## Ca2MoO4 (Pbca), bands: r2scan, kelvin: 600
r2SCAN+DMFT on the frontier bands at 600 K, paramagnetic results
E<sub>g</sub> (paramagnetic, frontier-band DMFT): 1.6 eV
long-lived local moment from DMFT on the frontier bands: 2 μB